DFT results

| compound | theory | remark | smallest bond length between Al of the adsorbate and Ir of the surface [Å] | shortest Al_ads–Al_surf distance [Å] | Al-H bond length of the adsorbed species [Å] |
|---|---|---|---|---|---|
| AlH adsorbed on Al/Ir-terminated IrAl(110) | rev-vdW-DF2 | some starts fell apart, so it may be short-lived | 2.46 | 2.90 | 1.59 |